## (Mg,W)-codoped Hf0.5Zr0.5O2 in the non-polar Pbcn phase, with Mg on 3.12% and W on 3.12% of cation sites, unstressed, disorder represented by a single Hf15Zr15MgWO64 quasirandom cell
r²SCAN+rVV10 results
effective CN of Mg: 5.9
mean Mg bond length: 2.109 Å
effective CN of Hf: 5.7
mean Hf bond length: 2.076 Å
effective CN of Zr: 5.7
mean Zr bond length: 2.094 Å

## regular Al–O bond, near-interface, SiO2 on Al0.25Ga0.75N polar faces, 0.1 Å into the amorphous SiO2 from interface 1, the metal face, (0001), of Al0.25Ga0.75N against SiO2, total charge 0, reaction: Al-O + H2O → Al-OH + H-O
HISS results
remark: one path at one site in one model; may include a change elsewhere in the stack; not checked against measurements
IS energy referenced to the separated reactants, neutral site and gas-phase H2O: -2.35 eV
E_TS − E(site⁰) − E(H2O, gas): 0.08 eV
E_FS − E(site⁰) − E(H2O, gas): -0.08 eV

## interstitial Cl near the interface of amorphous HfO2 on amorphous InGaZn4O7, 3.2 Å into the amorphous InGaZn4O7 from interface 2, bonded to 3 Hf + 1 In + 1 Zn at charge +3, bonded to 2 Zn at charge -1
r2SCAN results
remark: one site in one model; a metastable level in HSE06; the glass itself may hold the carrier; not converged with the cell's size; the same calculation in HSE06 missed its lab check
thermodynamic transition level ε(+1/0) relative to the valence band maximum of amorphous InGaZn4O7: 0.50 eV

## a-InGaZnO (In:Ga:Zn = 3:2:1), In atom (bonded to 6 O; 3.95 Å from the defect) at an O vacancy holding two H (charge 0; as two H on metals; the missing O was bonded to 1 In and 2 Ga; nearest metals Ga at 2.1 Å, In at 2.1 Å, Ga at 2.4 Å, Ga at 3.2 Å and In at 3.7 Å)
HSE06 on r²SCAN geometries results
remark: such values missed their lab check, which had only other elements; a learned potential made the glass
¹¹⁵In NQCC (C_Q): 131 MHz

## amorphous HfO2 capacitor with Ti3AlC(001) electrodes, added Al atom (bonded to 4 O at 1.74 to 1.81 Å; 2.9 Å into the amorphous HfO2 from the electrode's outer plane) at Al on Hf's site (2.9 Å into the amorphous HfO2 from the electrode's outer plane) in a stack
LAK ΔSCF on r²SCAN geometries results
remark: atoms' shifts narrowly missed their lab check; one small model of the interface; includes a wider rearrangement of the stack; the stack's own moments are left out
Al 2p BE (vs. E_F, calibrated to one measured line): 75.64 eV

## Si2W, step edge parallel to [3-31] between (110) terraces, C11b structure, no reconstruction, single-height step on vicinal (5 4 -3) with terraces 10.2 Å wide, the tungsten atom having CN = 6 within 3.13 Å
PBEsol results
outward displacement from the bulk position normal to the vicinal surface: -0.14 Å
average bond length change relative to bulk: -3.6 %
centre of the occupied d band (ε_d − E_F): -2.27 eV

## aqueous-phase oxidation of Si(OH)F-Si at its Si-Si bond (edge site, H-passivated Si10 cluster, (100) model) by peracetic acid with HF, stepwise oxidation mechanism, with 3 additional explicit waters, etchant as a preformed complex at 1 M
ωB97M-V/SMD//B3LYP-D4 results
remark: this method missed its lab check
reactant complex (RC) electronic energy relative to infinitely separated reactants: -44.4 kJ/mol
E_el(TS1) − E_el(separated reactants) for Si–O bond formation with H transfer: -22.2 kJ/mol
electronic energy ΔE of the first intermediate (an adduct) with the separated reactants as zero: -30.9 kJ/mol
second-step (H transfer) transition-state electronic energy relative to the reactants at infinite separation: -19.2 kJ/mol
electronic energy change on forming the second intermediate (an adduct) from the isolated reactants: -29.5 kJ/mol
electronic energy of the third transition state relative to the separated reactants (Si-O forms, Si-Si breaks, O-O breaks and 4 H transfers): 7.2 kJ/mol

## clean Ge(100)-p(2×2) surface with asymmetric dimers, C atom (bonded to H, 2 C and Mg; C-C 1.37 to 1.45 Å, C-Mg 2.52 Å; one of 2 alike) of intact adsorbed MgCp2, areal coverage of 0.78 per square nanometer
r²SCAN ΔSCF on r²SCAN+rVV10 geometries results
remark: not checked against measurements; partly dissociated, with a bond stretched by over 18%
initial-state C 1s core-level binding-energy shift (reference: C bonded to H, 2 C and Mg in gaseous MgCp2): 1.10 eV